{"formula": "amorphous HfO2 with 6.7 F per nm²", "case": "top Hf atom (originally bonded to 5 F and 1 O) carrying 4 acac (the surface has 4 F fewer), 1.19 nm² cell", "xc": "r²SCAN+rVV10", "remark": "a state may be metastable; crowded by its periodic images; one patch of a glass that a learned potential made; the surface is metastable, as it has a lower form", "Bader charge of the Hf atom [e]": 2.79, "total Bader charge of the ligands [e]": -2.88, "outward displacement of the Hf atom [Å]": 0.14, "length of the Hf atom's shortest bond to the surface [Å]": 1.96, "number of the Hf atom's remaining bonds to the surface": 3}